Computed values

At the r2SCAN level, a Lu substitutional on W in intermetallic WRh₃ [P6₃/mmc, no. 194] (1 in 6) shows a lattice parameter a of 5.484 angstrom, a length of lattice vector c of 4.383 angstrom, an average nearest-neighbor distance at the 12-coordinate dopant site of 2.781 angstrom and a relative change in volume per atom of 1.634 %. According to r2SCAN, TiMoN [P4/nmm] has a lattice parameter a of 3.057 angstrom and a length of lattice vector c of 7.603 angstrom. According to r2SCAN, intermetallic Ta₄CuGa [P4/mcc, no. 124] has a lattice parameter a of 6.260 angstrom and a length of lattice vector c of 5.006 angstrom. According to HSE06, Fe substituting for V in Zn3V2O8 [Cmce] (1 in 4) has a lattice parameter a of 6.117 angstrom, a b lattice parameter of 11.56 angstrom, a length of lattice vector c of 8.236 angstrom, an average nearest-neighbor distance at the 4-coordinate dopant site of 1.718 angstrom and a relative change in volume per atom of 0.087 %. According to r2SCAN, Hf₂NiZnN (hafnium nickel zinc nitride) [P4/nmm, no. 129] has a lattice parameter a of 3.417 angstrom, a length of lattice vector c of 11.78 angstrom, a density of 11.95 g/cm^3, an avg. NN distance rNN of 2.289 angstrom and a shortest interatomic distance d_min of 2.166 angstrom. At the r2SCAN level, In₃Al₃PAs₅ [R3, no. 146] shows a lattice parameter a of 7.152 angstrom and a length of lattice vector c of 20.41 angstrom. At the r2SCAN level, a P substitutional on Se (site 2 of 6) in a sheet of ScBi₂SbSe₆ (1 in 24) shows a lattice parameter a of 4.016 angstrom, a b lattice parameter of 7.083 angstrom, a thickness excluding van der Waals radii of 6.819 angstrom, an average nearest-neighbor distance at the 6-coordinate dopant site of 2.881 angstrom and a ΔA_atom/A_atom of -0.774 %. At the PBEsol level, a Fe substitutional on Mo in Mo₄MnB₂Si [Fmmm, no. 69] (1 in 16) (remark: not the ground state) shows a lattice parameter a of 8.288 angstrom, a b lattice parameter of 8.238 angstrom, a length of lattice vector c of 10.99 angstrom, an average nearest-neighbor distance at the 3-coordinate dopant site of 2.176 angstrom and a relative change in volume per atom of -1.094 %. At the r²SCAN+rVV10 level, Ca substituting for Ti in 1T-TiSe2 [P-3m1] (1 in 9) shows a lattice parameter a of 3.612 angstrom, a length of lattice vector c of 5.983 angstrom, an average nearest-neighbor distance at the 6-coordinate dopant site of 2.779 angstrom and a relative change in volume per atom of 2.277 %. According to r2SCAN, an Ag substitutional on Ir in intermetallic ScIr₂In [P4/mmm, no. 123] (1 in 16) has a lattice parameter a of 4.329 angstrom, a length of lattice vector c of 3.558 angstrom, an average nearest-neighbor distance at the 12-coordinate dopant site of 2.920 angstrom and a relative change in volume per atom of 0.995 %. According to r2SCAN, an Ag substitutional on Mg (site 2 of 2) in ordered Ba₂.₅Ca₀.₅Mg₂ [P4/mmm, no. 123] (1 in 16) has a lattice parameter a of 4.325 angstrom, a length of lattice vector c of 23.54 angstrom, an average nearest-neighbor distance at the 8-coordinate dopant site of 3.643 angstrom and a relative change in volume per atom of -0.958 %. At the r2SCAN level, MoIr6Rh [P-6m2] shows a lattice parameter a of 5.487 angstrom and a length of lattice vector c of 4.377 angstrom.